DFT results

Q: What does BEEF-vdW give for a sheet of HfSn2S4Se2 (C2/m) (2 layers)?
A: The ionization energy is 6.36 eV.

Task: estimate the HSE06 result for Rb substituting for Sr (10-fold site) in Sr3TiO5 (I4/mcm) (1 in 12) (remark: doubtful: it includes the strain energy of another functional's geometry).
Answer: substitution energy 4.05 eV

Q: What does SCAN+rVV10 give for VFe5S8 (Pm) (remark: doubtful: it includes the strain energy of another functional's geometry)?
A: The formation energy is -0.49 eV/atom.

Q: What does HSE06 give for AlAs7Ga6 (I-4m2)?
A: The computed widest gap near the Fermi level is 1.460 eV and the computed gap between filled and empty levels is 1.460 eV.